{"formula": "amorphous form of InGaZnO4", "case": "O atom (neighbours Ga at 1.80 Å (which has 4 O), Ga at 1.92 Å (5 O), In at 2.05 Å (6 O); 3.41 Å from the defect) at an O vacancy (charge +2; the missing O was bonded to 2 Ga and 1 Zn; nearest metals Ga at 2.3 Å, Zn at 2.6 Å, Ga at 3.0 Å, Ga at 3.4 Å and Zn at 3.4 Å)", "xc": "HSE06 on r2SCAN geometries", "remark": "such values missed their lab check; a learned potential made the glass", "¹⁷O quadrupole coupling C_Q (eQV_zz/h) [MHz]": 4.76, "EFG asymmetry parameter η": 0.25}
{"formula": "gallium zinc oxide (amorphous, 1 Ga per 2 Zn)", "case": "O atom (bonded to 1 Ga and 3 Zn; 3.26 Å from the defect) at an O vacancy holding one H (charge +1; as H on metal; the missing O was bonded to 2 Ga and 2 Zn; nearest metals Ga at 1.7 Å, Zn at 2.5 Å, Zn at 2.7 Å, Zn at 3.4 Å and Ga at 3.6 Å)", "xc": "DFT-r2SCAN", "remark": "such values missed their lab check; a learned potential made the glass; includes a lasting rearrangement of the glass", "¹⁷O quadrupole coupling C_Q (eQV_zz/h) [MHz]": 2.87, "EFG asymmetry parameter η": 0.22}